Computed values

W-O bond breaking by OH⁻(aq) in WO3 modeled as a WO2(OH)-OWO2OH cluster (hydrolysis in 1 M etchant with 6 extra explicit solvent waters) was studied in PBE0-D3(BJ)/SMD//B3LYP-D4 (remark: this method missed its lab check; the metal has fewer neighbors than in many solids, so may react far more easily than its film; the metal may hold too few waters; ωB97M-V's barriers on metals are below measured ones; forms with a further bridge, which can be much lower, were left out), where its Gibbs free energy barrier at 25 °C (largest rise from the reactants or any preceding minimum) equals 13.5 kJ mol⁻¹ and its common logarithm of the transition-state theory (TST) rate per bond per second in 1 molar etchant at 25 °C equals 10.4. Within ωB97M-V/C-PCM//B3LYP-D4, HF-assisted hydrolysis of the Si–O bond in the SiO2 cluster model Si(OSiH3)F2-OSiH3 in aqueous solution (explicit solvation by 3 further H2O, 1 mol/L etchant, second pathway other than the lowest identified, proceeding associatively) (remark: this method missed its lab check) is found to have a Gibbs free energy barrier at 25 °C (largest rise from the reactants or any preceding minimum) of 76.0 kJ mol⁻¹. the Si–N bond-breaking reaction between HF and Si(NHSiH3)(NH2)2-NHSiH3 (silicon nitride in the cluster approximation) under aqueous conditions (3 additional explicit H₂O, etchant at 1 mol L⁻¹, alternative pathway (associative) rather than the lowest found) was studied in r2SCAN-D4/SMD//B3LYP-D4 (remark: this method missed its lab check; ωB97M-V's Si-N barriers are far below those from measured etch rates), where its Gibbs free energy barrier at 25 °C (largest rise from the reactants or any preceding minimum) equals 58.1 kJ mol⁻¹. Ga-N bond breaking by H2PO4⁻(aq) in GaN modeled as a Ga(OH)2(H2O)-NHGa(OH)2(H2O) cluster (1 M etchant, 3 more waters treated explicitly, bond from the metal to the incoming group forms first) was studied in PBE0-D3(BJ)/SMD//B3LYP-D4 (remark: this method missed its lab check; the metal has fewer neighbors than in many solids, so may react far more easily than its film; the metal may hold too few waters; ωB97M-V's barriers on metals are below measured ones; forms with a further bridge, which can be much lower, were left out), where its Gibbs free energy barrier at 25 °C (largest rise from the reactants or any preceding minimum) equals 61.9 kJ mol⁻¹ and its common logarithm of the transition-state theory (TST) rate per bond per second in 1 molar etchant at 25 °C equals 2.0. Ge-Ge bond cleavage by HF in the germanium cluster model GeH(OH)2-GeH3 in water (3 additional explicit water molecules, 1 M etchant, associative mechanism) was studied in LC-ωPBE-D3(BJ)/SMD//B3LYP-D4 (remark: this method missed its lab check; ωB97M-V's barriers for Ge and SiGe are far above those from measured etch rates), where its Gibbs free energy barrier at 25 °C (largest rise from the reactants or any preceding minimum) equals 159.9 kJ mol⁻¹ and its common logarithm of the transition-state theory (TST) rate per bond per second in 1 molar etchant at 25 °C equals -15.2. the splitting of the germanium–hydrogen bond of Ge(SiH3)2(OH)–H (a cluster mimicking SiGe) by HF dissolved in water (3 additional explicit water molecules, 1 M etchant, associative mechanism) was studied in LC-ωPBE-D3(BJ)/SMD//B3LYP-D4 (remark: this method missed its lab check; ωB97M-V's barriers for Ge and SiGe are far above those from measured etch rates), where its Gibbs free energy barrier at 25 °C (largest rise from the reactants or any preceding minimum) equals 128.4 kJ mol⁻¹ and its common logarithm of the transition-state theory (TST) rate per bond per second in 1 molar etchant at 25 °C equals -9.7. Within ωB97M-V/C-PCM//B3LYP-D4, the aqueous cleavage of the Ge-H bond of GeH(GeH3)2-H (a cluster model of germanium) by H3PO4 (3 further explicit waters, etchant at 1 mol/L, direct path with no adduct) (remark: this method missed its lab check; ωB97M-V's barriers for Ge and SiGe are far above those from measured etch rates) is found to have a Gibbs free energy barrier at 25 °C (largest rise from the reactants or any preceding minimum) of 161.2 kJ mol⁻¹ and a common logarithm of the transition-state theory (TST) rate per bond per second in 1 molar etchant at 25 °C of -15.4. Within LC-ωPBE-D3(BJ)/SMD//B3LYP-D4, the aqueous cleavage of the Ti-N bond of Ti(OH)3-NHTi(OH)3 (a cluster model of the oxidised surface of a nitride of Ti) by HCl (3 further explicit waters, etchant at 1 mol/L, its parts already together, a path on which the metal first binds the new group) (remark: this method missed its lab check; the metal has fewer neighbors than in many solids, so may react far more easily than its film; the metal may hold too few waters; ωB97M-V's barriers on metals are below measured ones; forms with a further bridge, which can be much lower, were left out) is found to have a Gibbs free energy barrier at 25 °C (largest rise from the reactants or any preceding minimum) of 32.6 kJ mol⁻¹ and a log10 of the Eyring rate constant per bond (s⁻¹) at 25 °C and 1 M preassociated etchant of 7.1. Within LC-ωPBE-D3(BJ)/SMD//B3LYP-D4, the hydrolytic scission of the Si–Si bond of the silicon model cluster Si(SiH3)F2-SiH3 in water with F⁻ assistance (3 additional explicit water molecules, 1 M etchant, associative mechanism) (remark: this method missed its lab check) is found to have a ΔG‡(25 °C, largest rise from reactants or any earlier minimum, incl. off-path) of 82.9 kJ mol⁻¹ and a common logarithm of the transition-state theory (TST) rate per bond per second in 1 molar etchant at 25 °C of -1.7. peracetic acid oxidation of the Ge–Ge bond of the Ge model cluster GeH(GeH3)(OH)–GeH3 in water (reactants plus 3 explicit H2O, etchant conc. 1 M, multistep oxidative route) was studied in ωB97M-V/C-PCM//B3LYP-D4 (remark: this method missed its lab check; probably too high, as this functional overestimates saddles with a long O-O bond; ωB97M-V's barriers for Ge and SiGe are far above those from measured etch rates), where its Gibbs free energy barrier at 25 °C (largest rise from the reactants or any preceding minimum) equals 115.0 kJ mol⁻¹ and its common logarithm of the transition-state theory (TST) rate per bond per second in 1 molar etchant at 25 °C equals -7.3. the aqueous cleavage of the Si-N bond of SiH3-NHSiH3 (a cluster model of hydrogen-rich nitride or polysilazane) by F⁻ (3 additional explicit water molecules, 1 M etchant, associative mechanism) was studied in PBE0-D3(BJ)/SMD//B3LYP-D4 (remark: this method missed its lab check; rough, as its top isn't a saddle; ωB97M-V's Si-N barriers are far below those from measured etch rates), where its Gibbs free energy barrier at 25 °C (largest rise from the reactants or any preceding minimum) equals 76.1 kJ mol⁻¹ and its common logarithm of the transition-state theory (TST) rate per bond per second in 1 molar etchant at 25 °C equals -0.5. the reaction in which the OH⁻ anion, accompanied by the N(CH3)4⁺ cation, splits the Si–O bond of Si(OSiH3)2(CH3)–OSiH3 (a cluster model of a low-permittivity organosilicate) in water (reactants plus 3 explicit H2O, preformed etchant complex conc. 1 M, associative mechanism) was studied in LC-ωPBE-D3(BJ)/SMD//B3LYP-D4 (remark: this method missed its lab check), where its Gibbs free energy barrier at 25 °C (largest rise from the reactants or any preceding minimum) equals 58.6 kJ mol⁻¹ and its log10 of the Eyring rate constant per bond (s⁻¹) at 25 °C and 1 M preassociated etchant equals 2.5.